Calculated properties

gaseous Pt(OAc)2, name: bis(acetato)platinum
functional: binary-encounter-Bethe (BEB) theory on G0W0 levels//ωB97X-D3(BJ)
remark: not checked against measurements
total ionisation cross section σ_ion for 10 eV electrons: 0.259 Å²
total ionisation cross section σ_ion for 12 eV electrons: 1.12 Å²
total ionisation cross section σ_ion for 15 eV electrons: 3.14 Å²
total ionisation cross section σ_ion for 20 eV electrons: 7.61 Å²
total ionisation cross section σ_ion for 30 eV electrons: 14.5 Å²
total ionisation cross section σ_ion for 50 eV electrons: 20.7 Å²

gaseous RuCl2(CO)3, name: tricarbonyldichlororuthenium
functional: binary-encounter-Bethe (BEB) theory on Hartree-Fock orbitals with an ωB97M-V threshold
remark: not checked against measurements
total ionisation cross section σ_ion for 10 eV electrons: 0.0284 Å²

gaseous GeH2(NMe2)2, name: bis(dimethylamino)germane
functional: binary-encounter-Bethe (BEB) theory on G0W0 levels//ωB97X-D3(BJ)
remark: not checked against measurements
total ionisation cross section σ_ion for 10 eV electrons: 0.513 Å²
total ionisation cross section σ_ion for 12 eV electrons: 1.21 Å²
total ionisation cross section σ_ion for 15 eV electrons: 3.30 Å²
total ionisation cross section σ_ion for 20 eV electrons: 8.16 Å²
total ionisation cross section σ_ion for 30 eV electrons: 15.2 Å²
total ionisation cross section σ_ion for 50 eV electrons: 20.6 Å²

gaseous Mn(OH)(hfac), name: (hexafluoroacetylacetonato)(hydroxo)manganese
functional: binary-encounter-Bethe (BEB) theory on G0W0 levels//ωB97X-D3(BJ)
remark: not checked against measurements
total ionisation cross section σ_ion for 10 eV electrons: 0.000448 Å²
total ionisation cross section σ_ion for 12 eV electrons: 0.351 Å²
total ionisation cross section σ_ion for 15 eV electrons: 1.43 Å²
total ionisation cross section σ_ion for 20 eV electrons: 4.69 Å²
total ionisation cross section σ_ion for 30 eV electrons: 11.5 Å²
total ionisation cross section σ_ion for 50 eV electrons: 19.0 Å²

gaseous MoH2Cl3, name: trichlorodihydridomolybdenum
functional: binary-encounter-Bethe (BEB) theory on G0W0 levels//ωB97X-D3(BJ)
remark: not checked against measurements
total ionisation cross section σ_ion for 10 eV electrons: 0.0554 Å²
total ionisation cross section σ_ion for 12 eV electrons: 0.437 Å²
total ionisation cross section σ_ion for 15 eV electrons: 2.43 Å²
total ionisation cross section σ_ion for 20 eV electrons: 6.59 Å²
total ionisation cross section σ_ion for 30 eV electrons: 11.8 Å²
total ionisation cross section σ_ion for 50 eV electrons: 15.6 Å²

gaseous THF, name: tetrahydrofuran
functional: binary-encounter-Bethe (BEB) theory on G0W0 levels//ωB97X-D3(BJ)
remark: not checked against measurements
total ionisation cross section σ_ion for 10 eV electrons: 0.0187 Å²
total ionisation cross section σ_ion for 12 eV electrons: 0.239 Å²
total ionisation cross section σ_ion for 15 eV electrons: 1.30 Å²
total ionisation cross section σ_ion for 20 eV electrons: 3.90 Å²
total ionisation cross section σ_ion for 30 eV electrons: 8.06 Å²
total ionisation cross section σ_ion for 50 eV electrons: 11.7 Å²

gaseous BH2(CO), name: carbonyldihydridoboron
functional: binary-encounter-Bethe (BEB) theory on G0W0 levels//ωB97X-D3(BJ)
remark: not checked against measurements
total ionisation cross section σ_ion for 10 eV electrons: 0.0814 Å²
total ionisation cross section σ_ion for 12 eV electrons: 0.243 Å²
total ionisation cross section σ_ion for 15 eV electrons: 0.585 Å²
total ionisation cross section σ_ion for 20 eV electrons: 1.70 Å²
total ionisation cross section σ_ion for 30 eV electrons: 3.59 Å²
total ionisation cross section σ_ion for 50 eV electrons: 5.20 Å²

gaseous MoO2(OEt), name: ethoxodioxomolybdenum
functional: binary-encounter-Bethe (BEB) theory on G0W0 levels//ωB97X-D3(BJ)
remark: not checked against measurements
total ionisation cross section σ_ion for 10 eV electrons: 0.0714 Å²
total ionisation cross section σ_ion for 12 eV electrons: 0.337 Å²
total ionisation cross section σ_ion for 15 eV electrons: 1.63 Å²
total ionisation cross section σ_ion for 20 eV electrons: 4.75 Å²
total ionisation cross section σ_ion for 30 eV electrons: 9.39 Å²
total ionisation cross section σ_ion for 50 eV electrons: 13.6 Å²

gaseous IrOBr4, name: tetrabromooxoiridium
functional: binary-encounter-Bethe (BEB) theory on G0W0 levels//ωB97X-D3(BJ)
remark: not checked against measurements
total ionisation cross section σ_ion for 10 eV electrons: 0.0364 Å²
total ionisation cross section σ_ion for 12 eV electrons: 1.51 Å²
total ionisation cross section σ_ion for 15 eV electrons: 5.06 Å²
total ionisation cross section σ_ion for 20 eV electrons: 10.9 Å²
total ionisation cross section σ_ion for 30 eV electrons: 18.1 Å²
total ionisation cross section σ_ion for 50 eV electrons: 23.3 Å²

gaseous TiCpBr3, name: tribromo(cyclopentadienyl)titanium
functional: binary-encounter-Bethe (BEB) theory on G0W0 levels//ωB97X-D3(BJ)
remark: not checked against measurements
total ionisation cross section σ_ion for 10 eV electrons: 0.219 Å²
total ionisation cross section σ_ion for 12 eV electrons: 1.98 Å²
total ionisation cross section σ_ion for 15 eV electrons: 6.21 Å²
total ionisation cross section σ_ion for 20 eV electrons: 12.8 Å²
total ionisation cross section σ_ion for 30 eV electrons: 21.2 Å²
total ionisation cross section σ_ion for 50 eV electrons: 27.3 Å²

gaseous Fe(NO)2, name: dinitrosyliron
functional: binary-encounter-Bethe (BEB) theory on Hartree-Fock orbitals with an ωB97M-V threshold
remark: not checked against measurements; its ionization threshold is unsure; spin-contaminated
total ionisation cross section σ_ion for 10 eV electrons: 0.190 Å²
total ionisation cross section σ_ion for 12 eV electrons: 0.493 Å²
total ionisation cross section σ_ion for 15 eV electrons: 1.11 Å²
total ionisation cross section σ_ion for 20 eV electrons: 2.38 Å²
total ionisation cross section σ_ion for 30 eV electrons: 4.86 Å²
total ionisation cross section σ_ion for 50 eV electrons: 7.37 Å²